DFT results

According to DFT-PBE, Zr2CN (#166) has a density of states within about 0.2 eV of the Fermi level of 0.259 states/eV per atom and a mean Fermi velocity of 8.002 10⁵ m/s.
At the DFT-r2SCAN level, NiPtFe2 (#12) shows a density of states within about 0.2 eV of the Fermi level of 0.803 states/eV per atom, a mean Fermi velocity of 3.388 10⁵ m/s, a spin polarisation near the Fermi level of -61.28 % and a largest spin moment on one atom of 3.076 μB.
According to DFT-PBEsol, CuGaS2 (copper gallium disulfide) (#166) (+3% biaxial strain in (0001), no Poisson relaxation) has a density of states within about 0.2 eV of the Fermi level of 0.408 states/eV per atom, a mean Fermi velocity of 4.162 10⁵ m/s, an energy relative to the unstrained cell of 19.18 meV/atom and a mean in-plane stress, positive in tension of 6.488 GPa.
At the DFT-PBE level, VHf3C2N2 (#156) (lattice fixed to that of Nb3VC2N2) shows a density of states within about 0.2 eV of the Fermi level of 0.692 states/eV per atom.
According to DFT-PBE, CuNi2Ti (#225) has a density of states within about 0.2 eV of the Fermi level of 0.943 states/eV per atom and a mean Fermi velocity of 3.282 10⁵ m/s.
According to DFT-PBEsol, WAg (Cmmm) (at 5 GPa) has a density of states within about 0.2 eV of the Fermi level of 0.631 states/eV per atom and a mean Fermi velocity of 5.829 10⁵ m/s.
At the RPBE+D3 level, CuMgPBr (#123) shows a density of states within about 0.2 eV of the Fermi level of 0.629 states/eV per atom and a mean Fermi velocity of 4.077 10⁵ m/s.
At the DFT-r2SCAN level, CuY (#221) shows a density of states within about 0.2 eV of the Fermi level of 0.553 states/eV per atom and a mean Fermi velocity of 6.275 10⁵ m/s.
According to DFT-PBE, a nanosheet of V2SnS6 has a density of states within about 0.2 eV of the Fermi level of 0.703 states/eV per atom, a spin polarisation near the Fermi level of 89.15 % and a largest spin moment on one atom of 1.021 μB.
At the DFT-r2SCAN level, MnFe (P4/mmm) (-3% biaxial strain in the (100) plane) (remark: doubtful) shows a density of states within about 0.2 eV of the Fermi level of 1.353 states/eV per atom and a mean Fermi velocity of 3.476 10⁵ m/s.
At the DFT (LDA) level, Hf2Si3C3Sn2 (#160) shows a density of states within about 0.2 eV of the Fermi level of 0.471 states/eV per atom.
At the DFT-PBE level, Au (Im-3m) (remark: doubtful) shows a density of states within about 0.2 eV of the Fermi level of 0.287 states/eV per atom.